Compound  Case  Method  Remark  Result
clean (110) surface of molybdenum  band of the antisymmetric N-H stretch of NH2 bonded to Mo and N (one mode per cell) at the reacting site after the step N2H4 → NHNH2* + H* (N2H4 dissociates at a bond to H), in-plane cell area of 1.1 nm²  rev-vdW-DF2  the product may have lower forms  ⟨d⟩ of the stretching bonds 1.031 Å
hydroxylated α-Al2O3(0001) with a bridging OH density of 15.3 nm⁻²  band of the C-C stretch of CH bonded to two C and Ru (one mode per cell) at the reacting site after the step O-H* + RuCp2 → O-Ru(C5H5)* + CpH, in-plane cell area of 1.4 nm²  DFT-PBEsol  the product may have lower forms  ⟨d⟩ of the stretching bonds 1.440 Å
hydroxylated (-111) surface of monoclinic HfO2 with 2.3 terminal OH/nm² and 2.3 bridging OH/nm²  band of the O-H stretch of weakly hydrogen-bonded OH bonded to Hf (one mode per cell) at the reacting site after the step O-H* + RuCp2 → O-Ru(C5H5)* + CpH, in-plane cell area of 1.3 nm²  r²SCAN+rVV10  the product may have lower forms  ⟨d⟩ of the stretching bonds 0.963 Å; longitudinal Cartesian force constant between the bonded atoms 48.5 eV/Å²; HB length (H...C) 2.41 Å
(101) surface of α-cristobalite SiO2 with 4.9 Q³ silanols/nm²  band of the Si-O stretch of OH bonded to Si (mixed with the bend of OH bonded to Si; motion of the slab's own bonds; one mode per cell) at the reacting site before the step O-Hf(OMe)3* → O-HfH(OMe)2* + H2C=O (earlier: Hf(OMe)4 monomer binds at O-H and loses OMe as MeOH), in-plane cell area of 1.6 nm²  rev-vdW-DF2  -  ⟨d⟩ of the stretching bonds 1.631 Å
β-phase Si3N4 (0001) surface with areal densities of 6.0 NH2/nm² and 6.0 NH/nm²  band of the symmetric N-H stretch of weakly hydrogen-bonded NH2 bonded to Si (3 modes per cell) at the reacting site before the step N-H* + Ru(EtCp)(dmpd) → N-Ru(EtCp)* + Hdmpd (dmpd = 2,4-dimethylpentadienyl), in-plane cell area of 1.5 nm²  rev-vdW-DF2  -  ⟨d⟩ of the stretching bonds 1.021 Å
H-terminated diamond(111) (one H per surface C atom)  band of the antisymmetric Si-C stretch of CH3 bonded to Si (2 modes per cell) at the reacting site after the step C-H* + SiMe3(NMe2) → C-SiMe3* + HNMe2, in-plane cell area of 0.9 nm²  rev-vdW-DF2  the product may have lower forms  ⟨d⟩ of the stretching bonds 1.910 Å
clean Ge(100)-p(2×2) with buckled dimers  band of the C-H stretch of CH2 bonded to C and N (the higher in wavenumber of 2 such; one mode per cell) at the reacting site after the step Hf(NEtMe)4 → Hf(NEtMe)3* + NEtMe*, in-plane cell area of 1.3 nm²  rev-vdW-DF2  the product may have lower forms  ⟨d⟩ of the stretching bonds 1.107 Å
clean (111) surface of aluminum  band of the Mo-Cl stretch of Cl bonded to Mo (one mode per cell) at the reacting site after the step MoO2Cl2 → MoOCl2* + O*, in-plane cell area of 1.1 nm²  DFT-PBEsol  the product may have lower forms  ⟨d⟩ of the stretching bonds 2.380 Å
amorphous InGaZnO4 with 6.9 OH/nm²  band of the Si-Cl stretch of Cl bonded to Si (mixed with the skeletal bend at Si bonded to Cl, two O and Si; the lower in wavenumber of 2 such; one mode per cell) at the reacting site after the step O-H* + O-Si(SiCl3)Cl2* → (O)2Si(SiCl3)Cl* + HCl (earlier: Si2Cl6 binds at O-H and loses Cl as HCl; SiCl3 = trichlorosilyl), in-plane cell area of 1.2 nm²  DFT-PBEsol  one small patch, and a learned potential made the glass; another conformer than in r2SCAN+rVV10; the product may have lower forms  ⟨d⟩ of the stretching bonds 2.092 Å
GaAs(110), with one OH on each top Ga and one H on each top As  band of the symmetric C-H stretch of CH3 bonded to Si (3 modes per cell) at the reacting site after the step O-H* + SiMe3(NMe2) → O-SiMe3* + HNMe2, 1.4 nm² cell  r²SCAN+rVV10  the product may have lower forms  ⟨d⟩ of the stretching bonds 1.096 Å; longitudinal Cartesian force constant between the bonded atoms 29.8 eV/Å²
clean AlN(10-10)  band of the C-H stretch of CH3 bonded to N (the 3rd highest in wavenumber of 6 such; one mode per cell) at the reacting site after the step Hf(NMe2)4 → Hf(NMe2)3* + NMe2*, in-plane cell area of 0.9 nm²  HSE06-D3(BJ)  the product may have lower forms  ⟨d⟩ of the stretching bonds 1.091 Å
clean (111) surface of rhodium  band of the antisymmetric B-F stretch of F bonded to B (one mode per cell) at the reacting site before the step F* + BF2* → BF3 (earlier: BF3 dissociates at its bond to F), in-plane cell area of 1.0 nm²  rev-vdW-DF2  -  ⟨d⟩ of the stretching bonds 1.353 Å
otherwise clean Si0.25Ge0.75(001)-2×1  band of the Si-H stretch of SiH bonded to two Ge and Si (one mode per cell) at the reacting site before the step H* + H* → H2(g) (at neighbouring atoms of two dimers in one row (Si-H and Si-H)), in-plane cell area of 2.5 nm²  rev-vdW-DF2  -  ⟨d⟩ of the stretching bonds 1.505 Å
Si(110) covered with hydrogen except at the reacting site  band of the P-H stretch of PH2 bonded to Ge (2 modes per cell) at the reacting site after the step PH3(g) → PH2* + H* (at two bonded surface atoms (bare Ge and bare Ge)), in-plane cell area of 1.3 nm²  DFT-PBEsol  the product may have lower forms  ⟨d⟩ of the stretching bonds 1.435 Å
clean (0001) surface of ruthenium  band of the C-C stretch of CH bonded to two C and Ru (mixed with the skeletal bend at Ru bonded to two C and 9 Ru; the 4th highest in wavenumber of 5 such; one mode per cell) at the reacting site after the step RuCp2 → Ru(C5H5)* + C5H5*, in-plane cell area of 1.0 nm²  DFT-PBEsol  the product may have lower forms  ⟨d⟩ of the stretching bonds 1.466 Å
bare InP(110)  band of the C-H stretch of CH3 bonded to N (the higher in wavenumber of 2 such; one mode per cell) at the reacting site after the step SiMe3(NMe2) → SiMe3* + NMe2*, 1.5 nm² cell  rev-vdW-DF2  the product may have lower forms  ⟨d⟩ of the stretching bonds 1.112 Å
clean (111) surface of iridium  band of the symmetric C-H stretch of CH2 bonded to C and Zn (one mode per cell) at the reacting site before the step ZnEt* → Zn* + Et* (earlier: ZnEt2 dissociates at its bond to Et), in-plane cell area of 1.0 nm²  rev-vdW-DF2  -  ⟨d⟩ of the stretching bonds 1.103 Å
bare W(110)  band of the antisymmetric W-O stretch of O bonded to Mo and three W (one mode per cell) at the reacting site after the step MoO2Cl* → MoO2* + Cl* (earlier: MoO2Cl2 dissociates at its bond to Cl), 1.1 nm² cell  rev-vdW-DF2  other bonds also changed, which the equation doesn't show; the product may have lower forms  ⟨d⟩ of the stretching bonds 2.175 Å